DFT results

HF adsorbed on hydroxylated monoclinic HfO2(-111), with 2.3 terminal OH, 2.3 bridging OH and 2.3 H2O per nm², coverage 0.76 per nm², reacted: split into F (on Hf) and H (on O), 1 F-H bond opened by rev-vdW-DF2//r2SCAN+rVV10 (remark: not checked against measurements; other products may be lower) → reactive adsorption energy from the gas (negative if exothermic) -1.57 eV
aqueous-phase hydrolysis of the Ga-P linkage by H3O⁺ in the Ga(OH)2(H2O)-PH2 cluster representing GaP, 2 further explicit waters, etchant at 1 mol/L, hydrolysis by DLPNO-CCSD(T)/CBS//B3LYP-D4 plus ωB97M-V/SMD solvation (remark: this method missed its lab check; the metal has fewer neighbors than in many solids, so may react far more easily than its film; the metal may hold too few waters; ωB97M-V's barriers on metals are below measured ones) → effective activation Gibbs energy at 25 °C (maximum rise above the lowest preceding minimum, reactants included) 70.8 kJ mol⁻¹, lg(k/s⁻¹) per bond from Eyring theory at 25 °C and c(etchant) = 1 mol/L 0.4